Calculated properties

Formula & Case & Functional & Remark & Result \\
\hline
an adlayer of atomic H on Al-terminated Ni2Al3(10-11) & 1.21 nm² cell & rev-vdW-DF2 & not checked against measurements; the surface itself rearranges & average formation energy per adsorbed species at 14.9 per square nanometre, relative to H$_{2}$ in the gas phase -0.12 eV; average formation energy per adsorbed species at 16.5 per square nanometre, relative to H$_{2}$ in the gas phase -0.10 eV; average formation energy per adsorbed species at 20.7 per square nanometre, relative to H$_{2}$ in the gas phase -0.06 eV \\
RuAl(110) with a mixed Al/Ru surface termination, covered by an acac adlayer & 1.01 nm² cell, acac: acetylacetonate & rev-vdW-DF2 & not checked against measurements; the surface itself rearranges & adlayer energy of formation normalized per adsorbate, 4.9 adsorbates per nm², reference gases CH$_{4}$, H$_{2}$O and H$_{2}$ 4.83 eV \\
adlayer of Cp on Al/Cu-terminated η2-CuAl(001) (axes b < c < a) & supercell area of 1.23 nm² & RPBE//rev-vdW-DF2 & not checked against measurements & integral formation energy per adsorbate at 0.8 nm⁻², CH$_{4}$(g)/H$_{2}$(g) references 6.16 eV; integral formation energy per adsorbate at 1.6 nm⁻², CH$_{4}$(g)/H$_{2}$(g) references 6.26 eV; integral formation energy per adsorbate at 2.4 nm⁻², CH$_{4}$(g)/H$_{2}$(g) references 6.30 eV; integral formation energy per adsorbate at 3.2 nm⁻², CH$_{4}$(g)/H$_{2}$(g) references 6.55 eV; integral formation energy per adsorbate at 4.1 nm⁻², CH$_{4}$(g)/H$_{2}$(g) references 6.92 eV; integral formation energy per adsorbate at 4.9 nm⁻², CH$_{4}$(g)/H$_{2}$(g) references 7.24 eV \\
adlayer of Me-amd on Al/Cu-terminated θ-CuAl2(101) & 1.41 nm² cell, Me-amd: N,N'-dimethylacetamidinate & RPBE//rev-vdW-DF2 & not checked against measurements & adlayer energy of formation normalized per adsorbate, 0.7 adsorbates per nm², reference gases CH$_{4}$, NH$_{3}$ and H$_{2}$ 4.65 eV; adlayer energy of formation normalized per adsorbate, 1.4 adsorbates per nm², reference gases CH$_{4}$, NH$_{3}$ and H$_{2}$ 4.73 eV; adlayer energy of formation normalized per adsorbate, 4.3 adsorbates per nm², reference gases CH$_{4}$, NH$_{3}$ and H$_{2}$ 6.19 eV \\
C-covered Rh(100) surface (atomic C adlayer) & supercell area of 1.16 nm² & rev-vdW-DF2 & - & integral formation energy per adsorbate at 0.9 nm⁻², CH$_{4}$(g)/H$_{2}$(g) references 0.63 eV; integral formation energy per adsorbate at 3.4 nm⁻², CH$_{4}$(g)/H$_{2}$(g) references 0.70 eV; integral formation energy per adsorbate at 5.2 nm⁻², CH$_{4}$(g)/H$_{2}$(g) references 0.83 eV; integral formation energy per adsorbate at 6.9 nm⁻², CH$_{4}$(g)/H$_{2}$(g) references 0.91 eV; integral formation energy per adsorbate at 8.6 nm⁻², CH$_{4}$(g)/H$_{2}$(g) references 1.10 eV; integral formation energy per adsorbate at 10.3 nm⁻², CH$_{4}$(g)/H$_{2}$(g) references 1.21 eV \\
adlayer of dmap on Ni/Si-terminated NiSi(010) (axes b < a < c) & 1.16 nm² cell, dmap: 1-dimethylamino-2-propoxide & r2SCAN+rVV10//rev-vdW-DF2 & not checked against measurements; a wider cell binds a lone adsorbate more strongly & adlayer formation energy per adsorbate at 0.9 nm⁻², from CH$_{4}$(g), H$_{2}$O(g), NH$_{3}$(g) and H$_{2}$(g) 2.52 eV \\